Simulation summary

At the HSE06+D3(BJ) level, Hf2Se8SnZr (P3m1, No. 156) (+2.4% shear deformation between [11-20] and [0001]) shows a computed minimum direct band gap of 1.708 eV.
According to HSE06, GaIn2P3 (R3, No. 146) has a computed minimum direct band gap of 1.493 eV and an orientationally averaged effective hole mass (harmonic average) of 0.240 m_0.
At the HSE06 level, ordered LiBa0.5Ca0.5Sb (P-3m1, No. 164) (in the Li2BaCaAs2 lattice) shows a computed minimum direct band gap of 0.955 eV.
According to vdW-DF3-opt1, Na2Ag2TiS4 (C222) has a computed minimum direct band gap of 1.593 eV.
According to HSE06, ordered Sn0.5Si0.5O2 (P2221, No. 17) has a computed minimum direct band gap of 4.764 eV.
At the HISS+SOC level, Ag2SeSiTe2 (Cmc21, No. 36) shows a computed minimum direct band gap of 1.564 eV.
As measured, unstrained Si (Fd-3m) has a smallest direct gap of 3.4 eV (298 K, at Γ). According to r2SCAN, lonsdaleite Si ((0001) in-plane biaxial strain of +1.5%, no out-of-plane cell relaxation) has a computed minimum direct band gap of 1.139 eV.
At the evGW@r2SCAN level, Ba2KO5Sb (Immm, No. 71) shows a computed minimum direct band gap of 4.981 eV.
At the r2SCAN50 level, O3Pb2 (P21/c, No. 14) (under 12 GPa) shows a computed minimum direct band gap of 4.618 eV.
According to DD-RSH-CAM, BaBiCaH (P-6m2, No. 187) has a computed minimum direct band gap of 1.187 eV.
At the GW (G0W0 from HSE06) level, As2F2O6Zr (P-3m1, No. 164) (under 4 GPa) shows a computed minimum direct band gap of 7.055 eV.
At the PBEsol level, ordered In0.5Ga0.5P0.25Sb0.75 (Cm, No. 8) (under 1.5 GPa) (remark: doubtful: the gap is so narrow that the bands may be crossed or inverted) shows a computed minimum direct band gap of 0.057 eV.
At the r2SCANh level, LaSe2 (P21/c, No. 14) shows a computed minimum direct band gap of 1.472 eV.
According to rVV10, O2S (P212121, No. 19) (+4.5% shear deformation between [001] and [010]) has a computed minimum direct band gap of 2.789 eV.
At the HSE03 level, ordered Sn0.125Si0.875 (I-42m, No. 121) (biaxial ε∥ = -1%, (001) plane) shows a computed minimum direct band gap of 1.058 eV.
According to HSE06, NaPSn (R3m, No. 160) has a computed minimum direct band gap of 1.905 eV and an orientationally averaged effective hole mass (harmonic average) of 0.469 m_0.